Computed values

According to HSE06 on r2SCAN geometries, an O atom (bonded to 4 In at 2.13 to 2.29 Å) (the lower in coupling of 2 such) in amorphous In-Ga-Zn-O (In:Ga:Zn = 4:1:1) (defect-free, quenched sample 4) (remark: such values missed their lab check; a learned potential made the glass) has a C_Q (e²qQ/h) of ¹⁷O of -2.27 MHz.
At the LAK on r2SCAN geometries level, an O atom (bonded to 4 In at 2.07 to 2.33 Å) (the lower in coupling of 2 such) in amorphous In-Ga-Zn oxide (In:Ga:Zn = 10:1:1) (defect-free, quenched sample 3) (remark: such values missed their lab check; a learned potential made the glass) shows a C_Q (e²qQ/h) of ¹⁷O of -2.96 MHz.
According to LAK on r2SCAN geometries, an O atom (bonded to 4 In; 3.03 Å from the defect) at interstitial H (charge -1; as H on metal; nearest metals In at 1.8 Å, Zn at 1.9 Å, In at 2.5 Å, In at 2.8 Å and Zn at 2.8 Å) in amorphous In-Zn oxide (In:Zn = 1:1) (remark: such values missed their lab check; a learned potential made the glass; usually not the lowest form at this charge) has a C_Q (e²qQ/h) of ¹⁷O of 2.19 MHz.
At the DFT-r2SCAN level, an O atom (bonded to 2 Ga and 1 Zn; 2.99 Å from the defect) at interstitial H (charge -1; as a hydroxyl; nearest metals Ga at 2.4 Å, Zn at 2.5 Å, Ga at 2.5 Å, Zn at 2.7 Å and Zn at 2.8 Å) in InGaZnO$_{4}$ quenched into the amorphous state at 3 K ps⁻¹ (remark: such values missed their lab check; a learned potential made the glass; it may ionize in a larger cell; metals trap two of the electrons, and in HSE06 such forms are almost never as stable as charge +1; includes a lasting rearrangement of the glass) shows a C_Q (e²qQ/h) of ¹⁷O of 5.38 MHz and an EFG asymmetry parameter η of 0.40.
According to HSE06 on r2SCAN geometries, an O atom (bonded to 3 In; 2.77 Å from the defect) at an O vacancy holding one H (charge +1; as H on metal; the missing O was bonded to 1 In and 2 Ga; nearest metals Ga at 1.8 Å, Ga at 2.2 Å, In at 2.3 Å, In at 3.2 Å and Ga at 3.2 Å) in In-Ga-O in the amorphous phase (In:Ga at. ratio 3:1) (remark: such values missed their lab check; a learned potential made the glass) has a C_Q (e²qQ/h) of ¹⁷O of 6.20 MHz.
According to HSE06 on r2SCAN geometries, an O atom (bonded to 3 In and 1 Zn; 3.96 Å from the defect) at interstitial H (charge +1; as a hydroxyl; nearest metals Zn at 2.3 Å, Zn at 2.3 Å, In at 2.6 Å, Ga at 2.8 Å and In at 3.0 Å) in amorphous In-Ga-Zn-O (In:Ga:Zn = 2:1:1) (remark: such values missed their lab check; a learned potential made the glass) has a C_Q (e²qQ/h) of ¹⁷O of -3.14 MHz.
At the DFT-r2SCAN level, an O atom (bonded to 1 In, 2 Ga and 1 Zn; to 2 Ga and 1 Zn without the defect; 2.27 Å from the defect) at interstitial H (charge -1; as H on metal; nearest metals Ga at 1.7 Å, In at 1.9 Å, In at 3.0 Å, Ga at 3.0 Å and In at 3.2 Å) in amorphous In-Ga-Zn-O (In:Ga:Zn = 2:1:2) (remark: such values missed their lab check; a learned potential made the glass; usually not the lowest form at this charge) shows a C_Q (e²qQ/h) of ¹⁷O of -2.13 MHz and an EFG asymmetry parameter η of 0.69.
According to HSE06 on r2SCAN geometries, an O atom (bonded to 1 Ga and 2 Zn at 1.78 to 1.93 Å) in amorphous Ga-Zn oxide (Ga:Zn = 1:2) (defect-free, quenched sample 2) (remark: such values missed their lab check; a learned potential made the glass) has a C_Q (e²qQ/h) of ¹⁷O of 5.31 MHz.
At the DFT-r2SCAN level, an O atom (bonded to 4 Ga at 1.97 to 2.15 Å) in Ga-Zn-O in the amorphous phase (Ga:Zn at. ratio 5:1) (defect-free, quenched sample 1) (remark: such values missed their lab check; a learned potential made the glass) shows a C_Q (e²qQ/h) of ¹⁷O of -1.03 MHz and an EFG asymmetry parameter η of 0.36.
At the HSE06 on r2SCAN geometries level, an O atom (bonded to 2 In and 1 Ga at 1.87 to 2.17 Å) in amorphous In-Ga-Zn-O (In:Ga:Zn = 3:1:2) (defect-free, quenched sample 4) (remark: such values missed their lab check; a learned potential made the glass) shows a C_Q (e²qQ/h) of ¹⁷O of 5.82 MHz.
According to DFT-r2SCAN, an O atom (bonded to 1 Ga and 2 Zn; 3.88 Å from the defect) at interstitial H (charge -1; as H on metal; nearest metals Zn at 1.5 Å, Ga at 2.1 Å, In at 3.3 Å, Zn at 3.4 Å and Ga at 3.5 Å) in amorphous In-Ga-Zn-O (In:Ga:Zn = 1:2:1) (remark: such values missed their lab check; a learned potential made the glass; usually not the lowest form at this charge; includes a lasting rearrangement of the glass) has a C_Q (e²qQ/h) of ¹⁷O of 4.48 MHz and an EFG asymmetry parameter η of 0.29.
According to r2SCAN with semicore states, an O atom (bonded to 3 In at 2.03 to 2.12 Å) in amorphous In-Ga-Zn-O (In:Ga:Zn = 3:2:1) (defect-free, quenched sample 1) (remark: such values missed their lab check; a learned potential made the glass; the sign means little, as η is near 1) has a C_Q (e²qQ/h) of ¹⁷O of 4.94 MHz.
According to LAK on r2SCAN geometries, an O atom (bonded to 4 In; 3.01 Å from the defect) at interstitial H (charge -1; as H on metal; nearest metals In at 1.8 Å, In at 2.0 Å, In at 3.1 Å, In at 3.4 Å and In at 3.4 Å) in In$_{2}$O$_{3}$ in the amorphous state (remark: such values missed their lab check; a learned potential made the glass; usually not the lowest form at this charge; includes a lasting rearrangement of the glass) has a C_Q (e²qQ/h) of ¹⁷O of -1.95 MHz.
At the LAK on r2SCAN geometries level, an O atom (bonded to 1 In and 2 Ga at 1.84 to 2.10 Å) (the lower in coupling of 2 such) in In-Ga-O in the amorphous phase (In:Ga at. ratio 1:5) (defect-free, quenched sample 2) (remark: such values missed their lab check; a learned potential made the glass) shows a C_Q (e²qQ/h) of ¹⁷O of 2.73 MHz.
According to LAK on r2SCAN geometries, an O atom (of a hydroxyl; neighbours Ga at 1.85 Å (which has 4 O), Ga at 1.94 Å (5 O); H at 1.008 Å; 1.01 Å from the defect) at interstitial H (charge +1; as a hydroxyl; nearest metals Ga at 2.2 Å, Ga at 2.3 Å, Ga at 2.6 Å, Ga at 2.9 Å and Ga at 2.9 Å) in amorphous Ga2O3 (remark: such values missed their lab check; a learned potential made the glass; includes a lasting rearrangement of the glass) has a C_Q (e²qQ/h) of ¹⁷O of 4.64 MHz and an EFG asymmetry parameter η of 0.73.
According to DFT-r2SCAN, an O atom (bonded to 2 In and 2 Zn; 2.74 Å from the defect) at interstitial H (charge -1; as a hydroxyl; nearest metals Zn at 2.5 Å, In at 2.6 Å, In at 2.6 Å, Ga at 2.7 Å and Zn at 2.9 Å) in amorphous In-Ga-Zn-O (In:Ga:Zn = 5:1:6) (remark: such values missed their lab check; a learned potential made the glass; it may ionize in a larger cell; metals trap two of the electrons, and in HSE06 such forms are almost never as stable as charge +1) has a C_Q (e²qQ/h) of ¹⁷O of 3.12 MHz and an EFG asymmetry parameter η of 0.57.
At the LAK on r2SCAN geometries level, an O atom (bonded to 1 Ga and 2 Zn at 1.81 to 1.89 Å) in amorphous In-Ga-Zn-O (In:Ga:Zn = 1:3:6) (defect-free, quenched sample 4) (remark: such values missed their lab check; a learned potential made the glass) shows a C_Q (e²qQ/h) of ¹⁷O of 4.64 MHz.
According to LAK on r2SCAN geometries, an O atom (bonded to 1 In, 1 Ga and 2 Zn at 1.94 to 2.15 Å) in amorphous In-Ga-Zn-O (In:Ga:Zn = 3:1:1) (defect-free, quenched sample 1) (remark: such values missed their lab check; a learned potential made the glass) has a C_Q (e²qQ/h) of ¹⁷O of -2.92 MHz.
According to r2SCAN with semicore states, an O atom (bonded to 2 In and 2 Zn at 1.95 to 2.35 Å) in amorphous In-Ga-Zn-O (In:Ga:Zn = 2:1:3) (defect-free, quenched sample 2) (remark: such values missed their lab check; a learned potential made the glass) has a C_Q (e²qQ/h) of ¹⁷O of 2.57 MHz.
At the DFT-r2SCAN level, an O atom (bonded to 1 In and 3 Ga; 3.05 Å from the defect) at an O vacancy holding two H (charge +2; as one H on metal and a hydroxyl; the missing O was bonded to 1 In and 2 Ga; nearest metals Ga at 1.8 Å, In at 2.1 Å, Ga at 2.2 Å, In at 3.3 Å and Ga at 3.6 Å) in In-Ga-O in the amorphous phase (In:Ga at. ratio 1:2) (remark: such values missed their lab check; a learned potential made the glass; the structure isn't a minimum in HSE06) shows a C_Q (e²qQ/h) of ¹⁷O of 2.37 MHz and an EFG asymmetry parameter η of 0.28.
At the LAK on r2SCAN geometries level, an O atom (bonded to 2 Ga and 2 Zn at 1.94 to 2.05 Å) in amorphous In-Ga-Zn-O (In:Ga:Zn = 4:2:3) (defect-free, quenched sample 1) (remark: such values missed their lab check; a learned potential made the glass) shows a C_Q (e²qQ/h) of ¹⁷O of -1.79 MHz.
At the HSE06 on r2SCAN geometries level, an O atom (bonded to 1 In, 2 Ga and 1 Zn; 3.90 Å from the defect) at interstitial H (charge -1; as H on metal; nearest metals Zn at 1.6 Å, In at 2.0 Å, In at 3.3 Å, Ga at 3.4 Å and In at 3.6 Å) in amorphous In-Ga-Zn-O (In:Ga:Zn = 2:2:1) (remark: such values missed their lab check; a learned potential made the glass; usually not the lowest form at this charge; includes a lasting rearrangement of the glass) shows a C_Q (e²qQ/h) of ¹⁷O of -2.57 MHz.
According to LAK on r2SCAN geometries, an O atom (bonded to 1 In and 2 Ga; 3.89 Å from the defect) at an O vacancy holding one H (charge -1; as H on metal; the missing O was bonded to 1 In, 1 Ga and 1 Zn; nearest metals Zn at 1.8 Å, In at 2.3 Å, Ga at 2.8 Å, Zn at 3.2 Å and Ga at 3.5 Å) in amorphous In-Ga-Zn-O (In:Ga:Zn = 1:3:2) (remark: such values missed their lab check; a learned potential made the glass; metals trap two of the electrons, and in HSE06 such forms are almost never as stable as charge +1; includes a lasting rearrangement of the glass) has a C_Q (e²qQ/h) of ¹⁷O of 5.31 MHz.
According to DFT-r2SCAN, an O atom (bonded to 1 In and 3 Zn; 3.76 Å from the defect) at interstitial H (charge +1; as a hydroxyl; nearest metals Zn at 2.5 Å, Zn at 2.5 Å, Zn at 2.5 Å, Zn at 2.6 Å and Zn at 2.7 Å) in In-Zn-O in the amorphous phase (In:Zn at. ratio 1:5) (remark: such values missed their lab check; a learned potential made the glass) has a C_Q (e²qQ/h) of ¹⁷O of 2.14 MHz and an EFG asymmetry parameter η of 0.61.
According to DFT-r2SCAN, an O atom (bonded to 1 In and 3 Zn at 1.94 to 2.19 Å) in amorphous In-Zn oxide (In:Zn = 1:3) (defect-free, quenched sample 3) (remark: such values missed their lab check; a learned potential made the glass; the sign means little, as η is near 1) has a C_Q (e²qQ/h) of ¹⁷O of -1.07 MHz and an EFG asymmetry parameter η of 0.98.
At the DFT-r2SCAN level, an O atom (bonded to 1 In and 2 Zn at 1.89 to 2.03 Å) in amorphous In-Ga-Zn-O (In:Ga:Zn = 1:1:2) (defect-free, quenched sample 5) (remark: such values missed their lab check; a learned potential made the glass) shows a C_Q (e²qQ/h) of ¹⁷O of 4.42 MHz and an EFG asymmetry parameter η of 0.30.
At the HSE06 on r2SCAN geometries level, an O atom (bonded to 4 In; 3.78 Å from the defect) at interstitial H (charge -1; as H on metal; nearest metals In at 1.9 Å, In at 1.9 Å, In at 2.8 Å, In at 3.0 Å and In at 3.3 Å) in In-Ga-O in the amorphous phase (In:Ga at. ratio 2:1) (remark: such values missed their lab check; a learned potential made the glass; usually not the lowest form at this charge; includes a lasting rearrangement of the glass) shows a C_Q (e²qQ/h) of ¹⁷O of -2.47 MHz.
At the HSE06 on r2SCAN geometries level, an O atom (bonded to 2 Ga and 1 Zn; 2.56 Å from the defect) at an O vacancy holding two H (charge 0; as two H on metals; the missing O was bonded to 1 In and 2 Ga; nearest metals Ga at 2.1 Å, Ga at 2.4 Å, In at 2.5 Å, Ga at 2.9 Å and Ga at 3.3 Å) in amorphous In-Ga-Zn-O (In:Ga:Zn = 1:4:1) (remark: such values missed their lab check; a learned potential made the glass) shows a C_Q (e²qQ/h) of ¹⁷O of 4.65 MHz.
According to HSE06 on r2SCAN geometries, an O atom (bonded to 2 In and 1 Ga; 3.33 Å from the defect) at an O vacancy holding one H (charge +1; as H on metal; the missing O was bonded to 1 In and 2 Ga; nearest metals Ga at 1.7 Å, In at 2.0 Å, Ga at 2.8 Å, Ga at 2.9 Å and Ga at 3.3 Å) in amorphous In-Ga-Zn-O (In:Ga:Zn = 2:3:1) (remark: such values missed their lab check; a learned potential made the glass) has a C_Q (e²qQ/h) of ¹⁷O of 5.86 MHz.
According to DFT-r2SCAN, an O atom (bonded to 1 Ga and 3 Zn; 3.94 Å from the defect) at interstitial H (charge +1; as a hydroxyl; nearest metals Zn at 2.3 Å, Zn at 2.4 Å, Zn at 2.5 Å, Zn at 2.7 Å and Zn at 2.7 Å) in Ga-Zn-O in the amorphous phase (Ga:Zn at. ratio 1:5) (remark: such values missed their lab check; a learned potential made the glass; includes a lasting rearrangement of the glass) has a C_Q (e²qQ/h) of ¹⁷O of -2.79 MHz and an EFG asymmetry parameter η of 0.55.